compound  symmetry  method  E_hull [meV/atom]  atomization energy per atom [eV per atom]  density ρ [g cm⁻³]  formation energy with SOC [eV per atom]
tetragonal URb4S5  I4/m  r²SCAN+rVV10  44  3.93  3.21  -1.476